Simulation summary

cleavage of the B–O bond of [B(OH)F2-OSiH3]⁻ (a cluster model for borosilicate glass) by OH⁻ in water, explicit solvation by 3 extra waters, 1 molar etchant, dissociative channel / ωB97M-V/C-PCM//B3LYP-D4 (remark: this method missed its lab check; continuum solvation is poor at so high a charge) / overall free-energy barrier ΔG‡ (25 °C, largest climb from the reactants or any earlier minimum): 94.7 kJ mol⁻¹ / base-10 logarithm of the per-bond Eyring rate in s⁻¹ at 25 °C and an etchant concentration of 1 mol L⁻¹: -3.8
the aqueous cleavage of the Si-Si bond of SiH(SiH3)2-SiH3 (a cluster model of silicon) by F⁻, 3 further explicit waters, etchant at 1 mol/L, direct path with no adduct / ωB97M-V/SMD//B3LYP-D4 (remark: this method missed its lab check) / overall free-energy barrier ΔG‡ (25 °C, largest climb from the reactants or any earlier minimum): 115.1 kJ mol⁻¹ / base-10 logarithm of the per-bond Eyring rate in s⁻¹ at 25 °C and an etchant concentration of 1 mol L⁻¹: -7.4 / decimal logarithm of the second-order Eyring rate coefficient per bond in dm³ mol⁻¹ s⁻¹ at 25 °C and infinite dilution: -7.4
aqueous cleavage of the Zn-O bond of Zn(OH)(H2O)2-OGa(OH)2(H2O) (a cluster model of an oxide of In, Ga, Zn or Sn, such as IGZO or ITO) by water, microsolvated by 3 additional waters, hydrolysis in pure water / ωB97M-V/C-PCM//B3LYP-D4 (remark: this method missed its lab check; the metal has fewer neighbors than in many solids, so may react far more easily than its film; the metal may hold too few waters; ωB97M-V's barriers on metals are below measured ones; forms with a further bridge, which can be much lower, were left out) / overall free-energy barrier ΔG‡ (25 °C, largest climb from the reactants or any earlier minimum): 38.3 kJ mol⁻¹ / log10 of the pseudo-first-order Eyring rate constant per bond in s⁻¹ at 25 °C in pure water: 6.1
Si-N cleavage reaction in the SiN_x wet etch by aqueous HF (model cluster Si(NH2)2F-NHSiH3), 1 further explicit water, etchant at 1 mol/L, associative path / DLPNO-CCSD(T)/CBS//B3LYP-D4 plus ωB97M-V/SMD solvation (remark: this method missed its lab check; probably overstates the barrier, as another protonated group would leave first; ωB97M-V's Si-N barriers are far below those from measured etch rates) / overall free-energy barrier ΔG‡ (25 °C, largest climb from the reactants or any earlier minimum): 89.9 kJ mol⁻¹ / base-10 logarithm of the per-bond Eyring rate in s⁻¹ at 25 °C and an etchant concentration of 1 mol L⁻¹: -3.0